Simulation summary

crystal	symmetry	method	lattice parameter a [Å]	cell length b [Å]	c-axis length [Å]	crystal density [g cm⁻³]	mean nearest-neighbour distance [Å]	shortest Ti–X distance (X in the first shell) [Å]
Ti₃VSi₂Ge₂	Pmmm	DFT-PBE	3.589	4.471	7.507	5.458	2.585	2.583